Calculated properties

## YLuO3(0001) surface (space group R-3), t_film = 9.9 Å
HSEsol results
ionization potential: 4.49 eV

## TiMn2S6 (space group C2/m), freestanding sheet, 1 layer thick
TM results
ionization potential: 5.74 eV

## Hf3ZrS2Se6, neutral vacant hafnium site (VHf) (site 3 of 3) in a sheet, 36-atom simulation cell
hybrid DFT (HSE06) results
remark: doubtful
ionization potential: 6.50 eV

## NaLiZnSe2(010) surface (space group C2/m), t_film = 4.0 Å
hybrid DFT (HSE06) results
ionization potential: 5.70 eV

## BaFeO6I (space group P312), (11-20) surface, 7.9 Å film
DFT (PBEsol) results
remark: not the ground state
ionization potential: 5.38 eV

## InGa3N3As(010) surface (space group Cm), t_film = 3.5 Å
optB88-vdW results
ionization potential: 5.56 eV

## KIrF6(11-20) surface (space group R-3m), t_film = 15.2 Å
mBEEF results
ionization potential: 7.68 eV

## HfPtSe2Te2 (space group Cm), freestanding sheet, 1 layer thick
r2SCAN+D3(BJ) results
remark: doubtful
ionization potential: 5.05 eV

## RaZnPF(101) surface (space group P4/nmm), t_film = 7.6 Å
HSEsol+SOC results
ionization potential: 4.50 eV

## CaBi2O4(001) surface (space group C2/m), t_film = 12.2 Å
DFT (PBEsol) results
ionization potential: 5.62 eV

## K2HgCl4(001) surface (space group C2/m), t_film = 13.8 Å
DFT (r2SCAN) results
ionization potential: 6.13 eV

## YAgSnTe3 (space group P21/m), (001) surface, 9.4 Å film
DFT (PBEsol) results
ionization potential: 5.08 eV

## PbMn2Br6 (space group C2/m), freestanding sheet, 1 layer thick
r2SCAN+rVV10 results
ionization potential: 6.70 eV

## CdZn4Te5(100) surface (space group I-4), t_film = 4.9 Å
HISS+SOC results
ionization potential: 6.03 eV

## Ag2GeS2Se (space group Cmc21), (110) surface, 18.0 Å film
DFT (PBEsol) results
ionization potential: 5.49 eV

## In2SeS(100) surface (space group Pmn2_1), t_film = 10.1 Å
optB86b-vdW results
ionization potential: 5.57 eV

## LaBr3, (0001) surface slab, roughly 11 Å in thickness, outermost Br sites occupied by Cl
HSEsol results
ionization potential: 6.96 eV

## BaCaHgBi2(010) surface (space group Cmc2_1), t_film = 9.3 Å
hybrid DFT (HSE06) results
ionization potential: 2.25 eV

## Rb2TeO2F4(101) surface (space group I4/m), t_film = 15.3 Å
hybrid DFT (HSE06) results
ionization potential: 7.56 eV

## Sn3S4Se2, freestanding sheet
DFT (PBEsol) results
ionization potential: 6.15 eV

## Sr2LuNbO6 (space group P21/c), (010) surface, 11.6 Å film
vdW-DF-cx results
ionization potential: 5.32 eV

## InGa2As2Sb (space group Imm2), (100) surface, 6.3 Å film
PBEsol+D3 results
ionization potential: 4.74 eV

## SrPbZn2O2S2 (space group P3m1), freestanding sheet, 1 layer thick
hybrid DFT (HSE06) results
remark: doubtful
ionization potential: 7.59 eV

## In3GaAsSb3(11-20) surface (space group R3m), t_film = 4.5 Å
DFT (PBEsol) results
ionization potential: 4.90 eV

## Ca2AuBi(110) surface (space group Fm-3m), t_film = 10.6 Å
vdW-DF2 results
ionization potential: 3.72 eV

## β-OsP4 (space group P-1), (001) surface, 18.7 Å film
hybrid DFT (HSE06) results
ionization potential: 5.54 eV

## SnFBr (space group P2_1/m), freestanding sheet, 2L
TPSS results
remark: doubtful: the cells may differ in a second way, such as a distortion that only some of them made, so their differences needn't come from the stated change
ionization potential: 5.53 eV

## orthorhombic PdS2 (space group Pbca), freestanding sheet, 2L
r2SCAN+rVV10 results
ionization potential: 5.34 eV

## Cd4ZnS4Se(100) surface (space group Imm2), t_film = 8.1 Å
HISS+SOC results
ionization potential: 6.66 eV

## BiSO3F (space group P21/m), (010) surface, 14.2 Å film
HSE12+SOC results
ionization potential: 7.43 eV

## HgZn3Se4(11-20) surface (space group P3m1), t_film = 4.1 Å
hybrid DFT (HSE06) results
ionization potential: 6.49 eV

## MgBe2N2 (space group P-3m1), (10-11) surface, 11.4 Å film
PBEsol+D3 results
ionization potential: 4.20 eV